DFT results

Compound, Space group, System, Functional, Density of states within about 0.4 eV of the Fermi level [states/eV per atom]
hcp Al, P63/mmc, "neutral Al vacancy, under -2.4% of biaxial strain in the (0001) plane, 36-atom cell", GGA-PBE, 0.382